First-principles data

formula & space group & method & remark & mixing energy relative to LaSi₂TaO₈ and LaGe₂TaO₈ in the I-4m2 structure [meV/atom] \\
\hline
LaSiGeTaO8 & I-4m2 & HSE06 & doubtful: it includes the strain energy of another functional's geometry & 15.57 \\